Computed values

crystal  space group  system  functional  result
Si2 Ta1 Zr1  No. 26  -  PBE  density of states within about 0.2 eV of the Fermi level 0.432 states/eV per atom
δ-AuSn  No. 194  -  PW91  density of states within about 0.2 eV of the Fermi level 0.334 states/eV per atom; mean Fermi velocity 11.45 10⁵ m/s
Al2 Mn2 Pb1 Sn1  No. 99  -  PBE  density of states within about 0.2 eV of the Fermi level 0.623 states/eV per atom; spin polarisation near the Fermi level -58.64 %; largest spin moment on one atom 1.762 μB
Re1 S4 Zr1  No. 187  (0001) biaxial strain, ε = +0.5%  vdW-DF  density of states within about 0.2 eV of the Fermi level 0.513 states/eV per atom
VTiSi2  Pmmm  on the lattice of HfTiSi2  revPBE  density of states within about 0.2 eV of the Fermi level 0.900 states/eV per atom; mean Fermi velocity 3.060 10⁵ m/s
Co1 Ge4 Ni3  No. 6  -3% strain applied along the [001] axis  PBEsol  density of states within about 0.2 eV of the Fermi level 0.339 states/eV per atom; energy relative to the unstrained cell 4.753 meV/atom; uniaxial stress, positive in tension -3.819 GPa
Ba2PSbS6  Fm-3m  -  PBEsol  density of states within about 0.2 eV of the Fermi level 0.451 states/eV per atom
Cu3Co  Pmm2  -  rSCAN  density of states within about 0.2 eV of the Fermi level 0.486 states/eV per atom; mean Fermi velocity 4.500 10⁵ m/s; spin polarisation near the Fermi level -42.46 %; largest spin moment on one atom 1.871 μB
Co1 Ti1 Zn2  No. 225  -  PBEsol  density of states within about 0.2 eV of the Fermi level 0.548 states/eV per atom; mean Fermi velocity 3.598 10⁵ m/s
Mn6IrPd  P-6m2  +1.6% uniaxial strain along [0001], other dimensions held  PBEsol  density of states within about 0.2 eV of the Fermi level 0.794 states/eV per atom
Mo1 W2 Zr1  No. 10  P = 5 GPa  LDA  density of states within about 0.2 eV of the Fermi level 0.739 states/eV per atom; mean Fermi velocity 5.233 10⁵ m/s
C4 Mo1 Zr3  No. 12  +3% strain applied along the [001] axis  PBE  density of states within about 0.2 eV of the Fermi level 0.360 states/eV per atom; energy relative to the unstrained cell 13.50 meV/atom; uniaxial stress, positive in tension 11.58 GPa